Simulation summary

Q: What does optB88-vdW give for a neutral B interstitial in In2GaB3N3P3 (P31m) (36-atom cell, from the pure elements) (remark: doubtful: it includes the strain energy of another functional's geometry)?
A: The E_form is 3.01 eV.

Task: estimate the PET-OMat-S+D3(BJ) (machine-learned potential) result for neutral antisite tellurium on the copper sublattice (TeCu) in chalcopyrite CuGaTe2 (I-42d) (32 atoms per supercell, pure elements as reference).
Answer: E_form 2.00 eV

Q: What does MACE-MPA-0 (machine-learned potential) give for a neutral vacant oxygen site (VO) (next to 2 Cu) in Sr2CuO3 (Immm) (30 atoms per supercell, pure elements as reference)?
A: The E_form is 2.49 eV.

Task: estimate the r2SCAN+rVV10 result for a neutral H interstitial in Sn2Si5Ge7 (Imm2) (28-atom cell, from the pure elements) (remark: doubtful: it includes the strain energy of another functional's geometry).
Answer: E_form 1.39 eV

Task: estimate the LAK result for neutral antisite titanium on the iridium sublattice (TiIr) in TiIrSi2 (P21/m) (32 atoms per supercell, pure elements as reference) (remark: doubtful: it includes the strain energy of another functional's geometry).
Answer: E_form 1.01 eV

Task: estimate the SevenNet-l3i5 (machine-learned potential) result for neutral antisite carbon on the nitrogen sublattice (CN) in Hf2TiCN2 (I4/mmm) (30 atoms per supercell, pure elements as reference).
Answer: E_form 1.65 eV

Q: What does PBE+D3(BJ) give for a neutral S-on-Se antisite (site 2 of 7) in W2Mo2SSe7 (P3m1) (36-atom cell, from the pure elements)?
A: The E_form is -0.47 eV.

Q: What does optB88-vdW give for a neutral oxygen self-interstitial (O_{i}) in HfO2 (Pca21) (Hf-rich environment, 24 atoms per supercell) (remark: doubtful: it includes the strain energy of another functional's geometry)?
A: The E_form is 7.52 eV.

Task: estimate the PET-OMat-S (machine-learned potential) result for a neutral Al vacancy (site 3 of 5) in GaAl5P6 (P3m1) (36-atom cell, from the pure elements).
Answer: E_form 4.92 eV

Q: What does revPBE+D3(BJ) give for a neutral Li interstitial in Ga3AlO6 (Cm) (30-atom cell, from the pure elements) (remark: doubtful: it includes the strain energy of another functional's geometry)?
A: The E_form is 0.91 eV.

Q: What does DFT-PBE give for a neutral hydrogen interstitial (H_{i}) in HfTiO4 (P21/m) (24 atoms per supercell, pure elements as reference)?
A: The E_form is 1.47 eV.

Q: What does DFT-PBEsol give for a neutral vacant aluminum site (VAl) (next to 7 Al and 5 Ni) in Ni3Al5 (C2/m) (Al-rich environment, 32 atoms per supercell)?
A: The E_form is 1.32 eV.

Task: estimate the DFT-r2SCAN result for a neutral hydrogen interstitial (H_{i}) in Pt3ZnO6 (Cmmm) (30 atoms per supercell, pure elements as reference).
Answer: E_form 0.54 eV

Task: estimate the DFT-r2SCAN result for neutral antisite gallium on the scandium sublattice (GaSc) in ScGaAl2P4 (P4/mmm) ((001) biaxial strain ε = +3%, 32-atom cell, relative to the pure elements).
Answer: E_form 3.39 eV

Task: estimate the DFT-PBE result for a neutral vacant nitrogen site (VN) (site 3 of 4) in GeSi2N4 (P21/m) (28 atoms per supercell, pure elements as reference) (remark: doubtful: it includes the strain energy of another functional's geometry).
Answer: E_form 5.08 eV

Task: estimate the PET-OMat-S (machine-learned potential) result for a neutral vacant aluminum site (VAl) (site 2 of 3) in MoAl5 (P6322) (Al-rich environment, 48 atoms per supercell).
Answer: E_form 1.53 eV

Task: estimate the DFT-PBE result for a neutral vacant tellurium site (VTe) in a sheet of SnPtTeSSe2 (36 atoms per supercell, pure elements as reference) (remark: doubtful: it includes the strain energy of another functional's geometry).
Answer: E_form 1.37 eV

Q: What does DFT-PBEsol give for a neutral lithium interstitial (Li_{i}) in cubic perovskite KMgF3 (40 atoms per supercell, pure elements as reference)?
A: The E_form is 3.17 eV.

Task: estimate the DFT (LDA) result for neutral antisite hafnium on the silicon sublattice (HfSi) (site 2 of 2) in HfZrSi2O8 (I-4m2) (36 atoms per supercell, pure elements as reference) (remark: doubtful: it includes the strain energy of another functional's geometry).
Answer: E_form 0.85 eV

Q: What does DFT-r2SCAN give for a neutral vacant silicon site (VSi) (site 2 of 2) in Nb2Si3C5 (Cm) (30 atoms per supercell, pure elements as reference)?
A: The E_form is 1.42 eV.

Q: What does r2SCAN+D3(BJ) give for a neutral vacant silver site (VAg) in Nb3Ag (P2/m) (Nb-rich environment, 32 atoms per supercell)?
A: The E_form is 2.54 eV.

Q: What does DFT (LDA) give for a neutral Cd vacancy in CdPtF6 (R-3) (32-atom cell, from the pure elements) (remark: doubtful: it includes the strain energy of another functional's geometry)?
A: The E_form is 6.25 eV.

Q: What does DFT-PBEsol give for a neutral vacant magnesium site (VMg) (next to 10 Mg and 2 Sn) in Mg6SnAs (Amm2) (32 atoms per supercell, pure elements as reference)?
A: The E_form is 0.35 eV.

Q: What does PET-OMat-S (machine-learned potential) give for neutral antisite indium on the cadmium sublattice (InCd) in spinel CdIn2O4 (Fd-3m) (28 atoms per supercell, pure elements as reference)?
A: The E_form is -0.32 eV.